When diffusion of interstitial Be in Ta [#229] is calculated with optB86b-vdW on r2SCAN geometries (remark: not checked against measurements), the solution energy at the highest saddle point, relative to bulk Be is 2.90 eV.
We ran r2SCAN on diffusion of interstitial Cr in W [#223] (remark: not checked against measurements) and found that its solution energy at the highest saddle point, relative to bulk Cr is 6.89 eV.